Q: What does LAK on r²SCAN geometries give for an In atom (with a share of the trapped electrons; neighbours O at 2.11, 2.19, 2.23 and 2.33 Å; nearest metal Ga at 2.85 Å; 2.25 Å from the defect) at an O vacancy (charge 0; the missing O was bonded to 2 In, 1 Ga and 1 Zn; nearest metals Ga at 1.5 Å, Zn at 2.2 Å, In at 2.3 Å, In at 2.8 Å and Ga at 3.3 Å) in InGaZnO4 quenched into the amorphous state at 270 K ps⁻¹ (remark: such values missed their lab check, which had only other elements; a learned potential made the glass)?
A: The C_Q (e²qQ/h) of ¹¹⁵In is -176 MHz and the quadrupole asymmetry parameter η is 0.48.